First-principles data

At the r2SCAN level, Cr1 S4 Tm2 [Pca21] shows a m_e* (DOS) of 0.74 m_e, an effective DOS N_c (T = 300 K) of 1.6e+19 per cm³, an energy of the next same-spin conduction band above the lowest conduction band of 0.14 eV, an effective mass (holes) of 2.6 m_e, a hole DOS effective mass of 2.6 m_e and an effective valence band density of states (300 K) of 1.1e+20 per cm³. According to r2SCAN, Au5 La4 Ni2 [P2/m] has an electron occupation of the 5d subshell per gold atom of 9.6 and an Au 5d-band center vs. E_F (occupied states) of -4.94 eV. At the r2SCAN level, InRuO4 [P21/c] shows a magnetic moment of 0.00 μB per atom. According to r²SCAN+U, Mn1 O6 Pa1 Sc1 [P312] has a magnetic moment of 0.00 μB per atom. At the r2SCAN level, In1 Ru2 Sn1 [P4/mmm] shows an imaginary part of the dielectric constant due to interband transitions at 0.5 eV of 15, an imaginary part of the dielectric constant due to interband transitions at 0.75 eV of 5.5, an imaginary part of the dielectric constant due to interband transitions at 1 eV of 3.8, an imaginary part of the dielectric constant due to interband transitions at 1.25 eV of 4.9, an imaginary part of the dielectric constant due to interband transitions at 1.5 eV of 8.0 and an imaginary part of the dielectric constant due to interband transitions at 2 eV of 20. According to r2SCAN, SrAu2Ga2Sn [P-3m1] has an intraband plasma frequency of 6.32 eV, a Fermi-surface rms average of v_F of 9.63 ×10⁵ m/s, a ρ_0λ product of 12.5 ×10⁻¹⁶ Ω m², a min. plasma freq. of 3.32 eV, a max. plasma freq. of 7.38 eV and a resistivity scaling figure of merit ρλ for the best axis of 9.42 ×10⁻¹⁶ Ω m². According to r2SCAN, C3 Cr2 Sc2 [C2/m] has a zz component of the Sc electric-field-gradient tensor in its principal axis system of 2.17 ×10²¹ V/m², a quadrupole asymmetry parameter for scandium of 0.25, a modulus of the scandium nuclear quadrupole coupling e²Qq/h of 11.6 MHz, a highest-frequency Sc NQR line of 2.46 MHz, a zz component of the Cr electric-field-gradient tensor in its principal axis system of -7.03 ×10²¹ V/m² and a quadrupole asymmetry parameter for chromium of 0.21. At the r2SCAN level, Hf5Ru4Zn [P4/mmm] shows a single-crystal elastic constant C11 of 363 GPa, a single-crystal elastic constant C12 of 103 GPa, a single-crystal elastic constant C13 of 114 GPa, a single-crystal elastic constant C33 of 296 GPa, a single-crystal elastic constant C44 of 89.9 GPa and a single-crystal elastic constant C66 of 89.8 GPa. At the r2SCAN level, CrB-type SrGe shows a shear modulus of 30.9 GPa, an E of 74.5 GPa, a Poisson ratio of 0.21, a D_calc of 4.62 g/cm^3, a bulk modulus of elasticity of 42.0 GPa and an elastic anisotropy index Aᵁ of 0.20. According to r2SCAN, Al4 Mn1 Ni5 [P4/mmm] has a magnetic moment of 0.48 μB per atom. At the r2SCAN level, Hf1 In1 Ru2 [Fm-3m] (remark: metallic, and in good metals electrons carry most of the heat) shows a κ_el at room temperature from the Wiedemann–Franz relation of 25 W m⁻¹ K⁻¹, a bulk modulus divided by modulus of rigidity of 2.30, a longitudinal wave speed c_L of 5.03 km/s, a shear-wave speed c_s of 2.64 km/s, an average acoustic velocity of 2.96 km/s, a θ_Debye of 345 K and a theoretical minimum κ_L of 0.88 W m⁻¹ K⁻¹. According to r2SCAN, Co4 Ge6 Y1 [I-42m] has an optical dielectric constant (real part, 633 nm) of 19 and an Im(ε) at 633 nm of 21.